First-principles data

* Ge2MgO5 (P-1): LDA (remark: doubtful) direction-averaged hole mass mh (harmonic mean) 2.890 m_e
* Al7As3PSb3 (P1): PBE direction-averaged hole mass mh (harmonic mean) 0.225 m_e
* Mo2S3Se (Pmn21): r2SCAN+rVV10 calculated minimum direct band gap 1.321 eV
* N3Nb2Ta (P-3m1), pressurized to 2.5 GPa: PBE calculated bandgap 0.00 eV
* CsICl2 (R-3m): LDA lattice constant a 6.002 Å, cell length c 12.00 Å, crystallographic density Dx 4.398 g/cc, mean nearest-neighbor separation 2.763 Å; vs experimental value: a = 6.328, c = 12.216 Å (CsCl2I type, 299 K), density 3.86 g/cm³
* CdS3SeZn3 (Pm), (001) biaxial strain, ε = +1%: PBEsol static dielectric constant 9.6
* FeNiPd (Imm2), ε_[010] = -1%, uniaxial: EAM (force field) strain-induced change in total energy 0.168 meV atom⁻¹, uniaxial stress (+ tensile, − compressive) -0.413 GPa
* C5HfTa2V2 (Immm): r2SCAN atomic volume 10.6 Å3/atom